Calculations on a Si vacancy near the interface of HfO2/SiO2 on Si(001) (7.2 Å into the Si from interface 1, the upper (001) face of Si against SiO2, at a site bonded to 4 Si) with HSE06 hybrid DFT (remark: one site in one model) yield a net spin moment (charge state +1) of 1 μB, a shortest distance across the vacancy, Si-Si (charge state +1) of 3.53 Å and a largest Hirshfeld spin of one atom, on Si (charge state +1) of 0.46 μB.